First-principles data

formula, case, method, interatomic separation r(Ge-Al) for the 4 Al atoms closest to Ge [Å], Ge–Al bond-stretching force constant (4 nearest Al neighbours) [eV/Å²]
aluminum antimonide (AlSb), "Ge replacing Sb (Ge_Sb), charge -1", HSE06 hybrid DFT, 2.48, 6.0